amorphous-phase Ti48Al12C40, melt-quenched by r2SCAN on PBEsol geometries (remark: some light atoms bonded to each other; a learned potential made the glass) → rough share of the projected density of states at the Fermi level (on Ti) 91 %, rough share of the projected density of states at the Fermi level (on Al) 2 %, rough share of the projected density of states at the Fermi level (on C) 7 %
Cu (Fm-3m, #225), iridium atoms randomly occupying copper lattice sites, 2.9 per 100 lattice sites by r2SCAN on PBEsol geometries → rough share of the projected density of states at the Fermi level (on Cu) 88 %, rough share of the projected density of states at the Fermi level (on Ir) 12 %
Ru (P63/mmc, #194), iodine atoms randomly occupying ruthenium lattice sites, 3.1 per 100 lattice sites by r2SCAN on PBEsol geometries → rough share of the projected density of states at the Fermi level (on Ru) 99 %, rough share of the projected density of states at the Fermi level (on I) 1 %